Computed values

With harmonic transition-state theory on RPBE//rev-vdW-DF2, we obtain for the reaction Ti(N(CH3)2)2(NH2)Cl2* → Ti(N(CH3)2)2(NH)Cl2* + H* on N/Ti-terminated TiN(100) a log10 of the forward rate constant in s⁻¹ at 200 °C of 1.0, a log10 of the forward rate constant in s⁻¹ at 300 °C of 3.0, a log10 of the forward rate constant in s⁻¹ at 400 °C of 4.5 and a log10 of the site-normalized backward rate constant in s⁻¹ at unit coverages, 300 °C of 6.0.
Calculations on SiO_ads → O_ads + Si_ads on the (111) surface of iridium with harmonic transition-state theory on optB88-vdW//rev-vdW-DF2 (remark: the same calculation in rev-vdW-DF2 missed its lab check on barriers) yield a log10 of the forward rate constant in s⁻¹ at 200 °C of -1.6, a log10 of the forward rate constant in s⁻¹ at 300 °C of 0.9, a log10 of the forward rate constant in s⁻¹ at 400 °C of 2.6, a log10 of the site-normalized backward rate constant in s⁻¹ at unit coverages, 300 °C of 6.4 and a log10 of the reactive sticking coefficient at 300 °C of 0.0.
Calculations on the surface reaction CH$_3$CO_ads → CH$_2$CO_ads + H_ads on single-crystal Rh(111) with harmonic transition-state theory on r²SCAN+rVV10//rev-vdW-DF2 (remark: the same calculation in rev-vdW-DF2 missed its lab check on barriers; the slab's lower magnetic state isn't used) yield a log10 of the forward rate constant in s⁻¹ at 200 °C of 6.3, a log10 of the forward rate constant in s⁻¹ at 300 °C of 7.3, a log10 of the forward rate constant in s⁻¹ at 400 °C of 8.0 and a log10 of the site-normalized backward rate constant in s⁻¹ at unit coverages, 300 °C of 7.5.
Calculations on the splitting of adsorbed CH$_2$NH$_2$ into adsorbed CHNH$_2$ and one hydrogen adatom on the nitrogen-terminated (10$\bar{1}$1) plane of epsilon-phase TaN with harmonic transition-state theory on r²SCAN+rVV10//rev-vdW-DF2 (remark: the same calculation in rev-vdW-DF2 missed its lab check on barriers) yield a log10 of the forward rate constant in s⁻¹ at 200 °C of 4.9, a log10 of the forward rate constant in s⁻¹ at 300 °C of 6.3, a log10 of the forward rate constant in s⁻¹ at 400 °C of 7.2 and a log10 of the site-normalized backward rate constant in s⁻¹ at unit coverages, 300 °C of 0.6.
Calculations on the reaction Ru(EtCp)(dmpd)* + O* → Ru(cyclo[C(CHCH3)CHCHCHCH])(dmpd)* + OH* on Ru(10-11) (dmpd: 2,4-dimethylpentadienyl) with harmonic transition-state theory on rev-vdW-DF2 (remark: this method missed its lab check on barriers) yield a log10 of the site-normalized forward rate constant in s⁻¹ at unit coverages, 200 °C of -1.9, a log10 of the site-normalized forward rate constant in s⁻¹ at unit coverages, 300 °C of 0.8 and a log10 of the site-normalized forward rate constant in s⁻¹ at unit coverages, 400 °C of 2.7.
With harmonic transition-state theory on r²SCAN+rVV10//rev-vdW-DF2, we obtain for the elementary step Si$_3$H$_8$* → SiH$_3$SiH$_2$SiH$_2$* + H* on the Si termination of C54-TiSi$_2$(111) at 8.8 nm⁻² Si precoverage (A = 1.36 nm²) (remark: the same calculation in rev-vdW-DF2 missed its lab check on clean surfaces' barriers) a log10 of the forward rate constant in s⁻¹ at 200 °C of 3.9, a log10 of the forward rate constant in s⁻¹ at 300 °C of 5.3, a log10 of the forward rate constant in s⁻¹ at 400 °C of 6.3, a log10 of the site-normalized backward rate constant in s⁻¹ at unit coverages, 300 °C of -0.9 and a log10 of the reactive sticking coefficient at 300 °C of -7.5.
With harmonic transition-state theory on optB88-vdW//rev-vdW-DF2, we obtain for the reaction Mo(CO)2(NO)* → Mo(CO)(NO)* + CO* on Mo(111) (remark: the same calculation in rev-vdW-DF2 missed its lab check on barriers; further bonds break past the saddle) a log10 of the forward rate constant in s⁻¹ at 200 °C of 12.3, a log10 of the forward rate constant in s⁻¹ at 300 °C of 12.5, a log10 of the forward rate constant in s⁻¹ at 400 °C of 12.5 and a log10 of the site-normalized backward rate constant in s⁻¹ at unit coverages, 300 °C of 11.7.
With harmonic transition-state theory on rev-vdW-DF2, we obtain for CH$_3$OH(a) → CH$_3$O(a) + H(a) on CoAl(110)-Al/Co (remark: this method missed its lab check on barriers) a log10 of the forward rate constant in s⁻¹ at 200 °C of 10.0, a log10 of the forward rate constant in s⁻¹ at 300 °C of 10.4, a log10 of the forward rate constant in s⁻¹ at 400 °C of 10.8, a log10 of the site-normalized backward rate constant in s⁻¹ at unit coverages, 300 °C of -0.5 and a log10 of the reactive sticking coefficient at 300 °C of -0.5.
With harmonic transition-state theory on RPBE//rev-vdW-DF2, we obtain for H$_2$O(ads) → OH(ads) + H(ads) on Al-terminated RuAl(100) a log10 of the forward rate constant in s⁻¹ at 200 °C of 9.1, a log10 of the forward rate constant in s⁻¹ at 300 °C of 9.6, a log10 of the forward rate constant in s⁻¹ at 400 °C of 10.0, a log10 of the site-normalized backward rate constant in s⁻¹ at unit coverages, 300 °C of 1.2 and a log10 of the reactive sticking coefficient at 300 °C of -3.6.
With harmonic transition-state theory on RPBE//rev-vdW-DF2, we obtain for the reaction Zr(N(CH3)2)* → Zr* + N(CH3)2* on Si-terminated ZrSi2(021) (axes c < a < b) (remark: the barrier may be too low, as DFT didn't follow the whole path) a log10 of the forward rate constant in s⁻¹ at 200 °C of -7.0, a log10 of the forward rate constant in s⁻¹ at 300 °C of -3.8, a log10 of the forward rate constant in s⁻¹ at 400 °C of -1.5 and a log10 of the site-normalized backward rate constant in s⁻¹ at unit coverages, 300 °C of 3.4.
Calculations on the reaction iPr-dad* → CH3CH(CH3)NCHCHNC(CH3)CH3* + H* on Ni/Si-terminated NiSi(111) (iPr-dad: 1,4-diisopropyl-1,4-diazabutadiene) with harmonic transition-state theory on rev-vdW-DF2 (remark: this method missed its lab check on barriers; the surface itself rearranges) yield a log10 of the forward rate constant in s⁻¹ at 200 °C of 0.8, a log10 of the forward rate constant in s⁻¹ at 300 °C of 3.0, a log10 of the forward rate constant in s⁻¹ at 400 °C of 4.5 and a log10 of the site-normalized backward rate constant in s⁻¹ at unit coverages, 300 °C of 3.2.
With harmonic transition-state theory on rev-vdW-DF2, we obtain for dissociation of adsorbed AlBrI$_3$ into adsorbed AlBrI$_2$ and an adsorbed I atom on Al-terminated γ-TiAl(110) (remark: this method missed its lab check on barriers) a log10 of the forward rate constant in s⁻¹ at 200 °C of 11.7, a log10 of the forward rate constant in s⁻¹ at 300 °C of 11.8, a log10 of the forward rate constant in s⁻¹ at 400 °C of 11.9 and a log10 of the site-normalized backward rate constant in s⁻¹ at unit coverages, 300 °C of 6.7.
Calculations on AlH(CH$_3$O)* → AlH* + CH$_3$O* on Al-terminated Al$_3$Ta(110) with harmonic transition-state theory on r²SCAN+rVV10//rev-vdW-DF2 (remark: the same calculation in rev-vdW-DF2 missed its lab check on barriers; the saddle has no imaginary mode on a rigid slab) yield a log10 of the forward rate constant in s⁻¹ at 200 °C of 4.9, a log10 of the forward rate constant in s⁻¹ at 300 °C of 6.4, a log10 of the forward rate constant in s⁻¹ at 400 °C of 7.4 and a log10 of the site-normalized backward rate constant in s⁻¹ at unit coverages, 300 °C of 13.1.
Calculations on the surface reaction CHC(O)CHO_ads → CHC(O)CO_ads + H_ads on single-crystal Cu(111) with harmonic transition-state theory on r²SCAN+rVV10//rev-vdW-DF2 (remark: the same calculation in rev-vdW-DF2 missed its lab check on barriers) yield a log10 of the forward rate constant in s⁻¹ at 200 °C of 3.7, a log10 of the forward rate constant in s⁻¹ at 300 °C of 5.4, a log10 of the forward rate constant in s⁻¹ at 400 °C of 6.6 and a log10 of the site-normalized backward rate constant in s⁻¹ at unit coverages, 300 °C of 8.8.
Calculations on the reaction SiBrN(CH3)2* → SiN(CH3)2* + Br* on Si-terminated TaSi2(10-12) with harmonic transition-state theory on RPBE//rev-vdW-DF2 yield a log10 of the forward rate constant in s⁻¹ at 200 °C of 8.5, a log10 of the forward rate constant in s⁻¹ at 300 °C of 9.4, a log10 of the forward rate constant in s⁻¹ at 400 °C of 10.0 and a log10 of the site-normalized backward rate constant in s⁻¹ at unit coverages, 300 °C of 4.6.
With harmonic transition-state theory on optB88-vdW//rev-vdW-DF2, we obtain for the reaction Rh(CH2CHCH2)2* → Rh(CH2CHCH2)* + CH2CHCH2* on Al/Rh-terminated RhAl(110) (remark: the same calculation in rev-vdW-DF2 missed its lab check on barriers) a log10 of the forward rate constant in s⁻¹ at 200 °C of 8.4, a log10 of the forward rate constant in s⁻¹ at 300 °C of 9.4, a log10 of the forward rate constant in s⁻¹ at 400 °C of 10.1 and a log10 of the site-normalized backward rate constant in s⁻¹ at unit coverages, 300 °C of 8.6.
Calculations on the reaction Ti(C2H5)CpCl2* → Ti(C2H4)CpCl2* + H* on Al-terminated Al3Ti(110) with harmonic transition-state theory on optB88-vdW//rev-vdW-DF2 (remark: the same calculation in rev-vdW-DF2 missed its lab check on barriers; a bond is so stretched that an adsorbate may be little more than its pieces; the barrier may be too low, as DFT didn't follow the whole path; the barrier may be far too high, as the path may not begin at the reactant's lowest pose) yield a log10 of the forward rate constant in s⁻¹ at 200 °C of 3.9, a log10 of the forward rate constant in s⁻¹ at 300 °C of 5.4 and a log10 of the forward rate constant in s⁻¹ at 400 °C of 6.5.
Calculations on the reaction ring-C6* → chain-C6* on Co/Si-terminated CoSi(100) (chain-C6: a chain of bare carbon atoms, ring-C6: a ring of bare carbon atoms) with harmonic transition-state theory on RPBE//rev-vdW-DF2 (remark: the surface itself rearranges; the barrier may be too low, as DFT didn't follow the whole path) yield a log10 of the forward rate constant in s⁻¹ at 200 °C of 7.9, a log10 of the forward rate constant in s⁻¹ at 300 °C of 8.9, a log10 of the forward rate constant in s⁻¹ at 400 °C of 9.6 and a log₁₀ of the backward rate constant k$_b$ (s⁻¹) at 300 °C of -6.8.
Calculations on splitting of chemisorbed SiCl$_3$OH into adsorbed SiCl$_2$OH and a chlorine adatom on Si-terminated MoSi$_2$(112) with the tetragonal structure with harmonic transition-state theory on rev-vdW-DF2 (remark: this method missed its lab check on barriers) yield a log10 of the forward rate constant in s⁻¹ at 200 °C of 4.9, a log10 of the forward rate constant in s⁻¹ at 300 °C of 6.1, a log10 of the forward rate constant in s⁻¹ at 400 °C of 7.0, a log10 of the site-normalized backward rate constant in s⁻¹ at unit coverages, 300 °C of -3.9 and a log10 of the reactive sticking coefficient at 300 °C of -6.4.
With harmonic transition-state theory on optB88-vdW//rev-vdW-DF2, we obtain for the reaction HF* → F* + H* on Si-terminated IrSi(011) (axes b < a < c) (remark: the same calculation in rev-vdW-DF2 missed its lab check on barriers) a log10 of the forward rate constant in s⁻¹ at 200 °C of 10.0, a log10 of the forward rate constant in s⁻¹ at 300 °C of 10.2, a log10 of the forward rate constant in s⁻¹ at 400 °C of 10.4, a log10 of the site-normalized backward rate constant in s⁻¹ at unit coverages, 300 °C of -3.1 and a log10 of the reactive sticking coefficient at 300 °C of -1.1.
With harmonic transition-state theory on r²SCAN+rVV10//rev-vdW-DF2, we obtain for Ni–ligand bond scission in Ni(CH$_3$N(CH$_3$)CH$_2$CHN(CH$_3$)CH$_3$)Cl$_2$* giving NiCl$_2$* + CH$_3$N(CH$_3$)CH$_2$CHN(CH$_3$)CH$_3$* over Si-terminated NiSi$_2$(111) (remark: the same calculation in rev-vdW-DF2 missed its lab check on barriers; the path may rise further; only an estimate, as no saddle converged) a log10 of the forward rate constant in s⁻¹ at 200 °C of 12.2, a log10 of the forward rate constant in s⁻¹ at 300 °C of 12.2, a log10 of the forward rate constant in s⁻¹ at 400 °C of 12.2 and a log10 of the site-normalized backward rate constant in s⁻¹ at unit coverages, 300 °C of 1.4.
With harmonic transition-state theory on rev-vdW-DF2, we obtain for the dissociation step *Al(C$_2$H$_5$)Br → *AlBr + *C$_2$H$_5$ on the (111) facet of Al$_3$Sc terminated by both Al and Sc (remark: this method missed its lab check on barriers) a log10 of the forward rate constant in s⁻¹ at 200 °C of 0.6, a log10 of the forward rate constant in s⁻¹ at 300 °C of 2.5, a log10 of the forward rate constant in s⁻¹ at 400 °C of 3.9 and a log10 of the site-normalized backward rate constant in s⁻¹ at unit coverages, 300 °C of 6.0.
With harmonic transition-state theory on optB88-vdW//rev-vdW-DF2, we obtain for the dissociation step *CHCHC → *CHC + *CH on the (100) facet of HfN terminated by both Hf and N (remark: the same calculation in rev-vdW-DF2 missed its lab check on barriers; the program warned about an electronic state) a log10 of the forward rate constant in s⁻¹ at 200 °C of -5.3, a log10 of the forward rate constant in s⁻¹ at 300 °C of -2.0, a log10 of the forward rate constant in s⁻¹ at 400 °C of 0.3 and a log10 of the site-normalized backward rate constant in s⁻¹ at unit coverages, 300 °C of 4.2.
With harmonic transition-state theory on RPBE//rev-vdW-DF2, we obtain for the dissociation of adsorbed Ni(CH$_3$C(O)CC(CH$_3$)O) into adsorbed Ni and adsorbed CH$_3$C(O)CC(CH$_3$)O on Al/Ni-terminated NiAl(110) (remark: no saddle was found on the path) a log10 of the forward rate constant in s⁻¹ at 200 °C of 9.0, a log10 of the forward rate constant in s⁻¹ at 300 °C of 9.8, a log10 of the forward rate constant in s⁻¹ at 400 °C of 10.5 and a log10 of the site-normalized backward rate constant in s⁻¹ at unit coverages, 300 °C of 10.3.
With harmonic transition-state theory on rev-vdW-DF2, we obtain for scission of SiCl₂CH₃* into SiClCH₃* and Cl* on the (100) face of the δ phase of Ni₂Si terminated by Ni (axes b < a < c) (remark: this method missed its lab check on barriers) a log10 of the forward rate constant in s⁻¹ at 200 °C of 10.0, a log10 of the forward rate constant in s⁻¹ at 300 °C of 10.5, a log10 of the forward rate constant in s⁻¹ at 400 °C of 10.8 and a log10 of the site-normalized backward rate constant in s⁻¹ at unit coverages, 300 °C of 9.8.
Calculations on the reaction Co(NO)* → Co* + NO* on Si-terminated CoSi2(111) with harmonic transition-state theory on optB88-vdW//rev-vdW-DF2 (remark: the same calculation in rev-vdW-DF2 missed its lab check on barriers; an earlier saddle may be higher) yield a log10 of the forward rate constant in s⁻¹ at 200 °C of -3.5, a log10 of the forward rate constant in s⁻¹ at 300 °C of -0.8, a log10 of the forward rate constant in s⁻¹ at 400 °C of 1.1 and a log10 of the site-normalized backward rate constant in s⁻¹ at unit coverages, 300 °C of 8.9.
With harmonic transition-state theory on r²SCAN+rVV10//rev-vdW-DF2, we obtain for the elementary step *CH$_3$CH$_2$C → *CH$_3$CHC + *H over Sc/Si-terminated ScSi(010) (lattice parameters ordered c < a < b) (remark: the same calculation in rev-vdW-DF2 missed its lab check on barriers; the program warned about an electronic state) a log10 of the forward rate constant in s⁻¹ at 200 °C of 7.1, a log10 of the forward rate constant in s⁻¹ at 300 °C of 8.1 and a log10 of the forward rate constant in s⁻¹ at 400 °C of 8.9.
Calculations on the reaction AlCl2F* → AlClF* + Cl* on Al/Ir-terminated IrAl(110) with harmonic transition-state theory on rev-vdW-DF2 (remark: this method missed its lab check on barriers) yield a log10 of the forward rate constant in s⁻¹ at 200 °C of 8.9, a log10 of the forward rate constant in s⁻¹ at 300 °C of 9.6, a log10 of the forward rate constant in s⁻¹ at 400 °C of 10.0, a log10 of the site-normalized backward rate constant in s⁻¹ at unit coverages, 300 °C of 9.3 and a log10 of the reactive sticking coefficient at 300 °C of 0.0.
Calculations on CHCHCHC(a) → CHCHC(a) + CH(a) on the platinum (111) surface with harmonic transition-state theory on optB88-vdW//rev-vdW-DF2 (remark: the same calculation in rev-vdW-DF2 missed its lab check on barriers) yield a log10 of the forward rate constant in s⁻¹ at 200 °C of -0.9, a log10 of the forward rate constant in s⁻¹ at 300 °C of 1.5, a log10 of the forward rate constant in s⁻¹ at 400 °C of 3.2 and a log10 of the site-normalized backward rate constant in s⁻¹ at unit coverages, 300 °C of 1.3.
Calculations on the surface step C$_2$H$_4$* + O* → CH$_2$CH* + OH* on the (0001) face of cobalt with harmonic transition-state theory on RPBE//rev-vdW-DF2 yield a log10 of the site-normalized forward rate constant in s⁻¹ at unit coverages, 200 °C of 1.1, a log10 of the site-normalized forward rate constant in s⁻¹ at unit coverages, 300 °C of 3.2, a log10 of the site-normalized forward rate constant in s⁻¹ at unit coverages, 400 °C of 4.6 and a log10 of the site-normalized backward rate constant in s⁻¹ at unit coverages, 300 °C of 6.2.
With harmonic transition-state theory on optB88-vdW//rev-vdW-DF2, we obtain for SiH$_3$CH$_2$CHCH$_2$* ⟶ SiH$_2$CH$_2$CHCH$_2$* + H* at the Si-terminated (011) facet of RhSi (MnP structure type, lattice constants b < a < c) (remark: the same calculation in rev-vdW-DF2 missed its lab check on barriers; it probably has a faster way to split; the saddle is mainly another motion than the bond's breaking) a log10 of the forward rate constant in s⁻¹ at 200 °C of 10.2, a log10 of the forward rate constant in s⁻¹ at 300 °C of 10.6, a log10 of the forward rate constant in s⁻¹ at 400 °C of 10.9, a log10 of the site-normalized backward rate constant in s⁻¹ at unit coverages, 300 °C of 3.3 and a log10 of the reactive sticking coefficient at 300 °C of 0.0.
Calculations on the reaction C2* → 2 C* on W(110) with harmonic transition-state theory on rev-vdW-DF2 (remark: this method missed its lab check on barriers) yield a log10 of the forward rate constant in s⁻¹ at 200 °C of -6.3, a log10 of the forward rate constant in s⁻¹ at 300 °C of -2.8, a log10 of the forward rate constant in s⁻¹ at 400 °C of -0.4 and a log10 of the site-normalized backward rate constant in s⁻¹ at unit coverages, 300 °C of -1.7.